Formula & Space group & System & Theory & Result \\
\hline
lanthanum titanium nitride LaTiN$_2$ & Pmmn & - & r2SCAN & density 6.37 g/cm³; cohesive energy 6.26 eV/atom; states at Fermi level 0.386 per eV per atom \\
mercury germanide Hg$_4$Ge$_{23}$ & Pm$\bar{3}$n & - & r2SCAN+rVV10 & density 6.86 g/cm³; energy above competing phases 37 meV/atom; cohesive energy 3.53 eV/atom \\
molybdenum gallium nitride Mo$_2$GaN & P6$_3$/mmc & - & PBEsol & density 9.16 g/cm³; energy above competing phases 142 meV/atom; states at Fermi level 0.80 per eV per atom \\
lithium magnesium germanide Li$_2$MgGe & Fm$\bar{3}$m & - & r2SCAN & density 2.94 g/cm³; energy above competing phases 99 meV/atom; cohesive energy 2.48 eV/atom; states at Fermi level 0.17 per eV per atom \\
Mg-Ni-Cu compound Mg$_2$Ni$_3$Cu & R$\bar{3}$m & - & r2SCAN & density 6.09 g/cm³; energy above competing phases 19 meV/atom; cohesive energy 3.68 eV/atom; states at Fermi level 0.71 per eV per atom \\
calcium bismuth beryllium telluride CaBi$_{12}$BeTe$_{21}$ & R3 & - & vdW-DF-cx & density 7.47 g/cm³; energy above competing phases 55 meV/atom; states at Fermi level 0.47 per eV per atom \\
VCoPt2 & I4/mmm & - & r2SCAN & density 15.12 g/cm³; energy above competing phases 11 meV/atom; cohesive energy 5.64 eV/atom; states at Fermi level 0.59 per eV per atom \\
V8Fe23CuB32 & Pmm2 & no spin & r2SCAN & density 6.80 g/cm³; cohesive energy 5.68 eV/atom; states at Fermi level 0.636 per eV per atom \\
Na-Pt compound NaPt$_8$ & P$\bar{3}$m1 & - & PBEsol & density 19.44 g/cm³; energy above competing phases 55 meV/atom; states at Fermi level 1.33 per eV per atom \\
thallium lanthanum selenide TlLaSe$_2$ & P6$_3$/mmc & - & r2SCAN & density 6.41 g/cm³; energy above competing phases 7 meV/atom; cohesive energy 4.43 eV/atom \\
cesium magnesium sulfide Cs$_2$MgS$_3$ & P$\bar{1}$ & non-spin-polarized & r2SCAN+rVV10 & density 3.34 g/cm³; cohesive energy 3.40 eV/atom \\
NaSr2Th2Os6Si6 & I4/mmm & - & r2SCAN & density 9.22 g/cm³; energy above competing phases 6 meV/atom; cohesive energy 6.14 eV/atom; states at Fermi level 0.58 per eV per atom \\
titanium tungsten oxide TiW$_2$O$_6$ & P2$_1$/c & - & r2SCAN & density 8.64 g/cm³; energy above competing phases 30 meV/atom; cohesive energy 6.67 eV/atom; states at Fermi level 0.19 per eV per atom \\
rubidium titanium oxide Rb$_2$TiO$_3$ & Cmce & - & r2SCAN & density 3.71 g/cm³; energy above competing phases 6 meV/atom; cohesive energy 5.07 eV/atom \\
lithium copper oxide LiCuO$_2$ & P2$_1$/c & - & r2SCAN & density 4.80 g/cm³; energy above competing phases -61 meV/atom; cohesive energy 4.07 eV/atom \\
Co-Ni-Al compound Co$_3$Ni$_2$Al$_3$ & P4/mmm & - & r2SCAN & density 6.72 g/cm³; energy above competing phases 35 meV/atom; cohesive energy 4.72 eV/atom; states at Fermi level 0.60 per eV per atom \\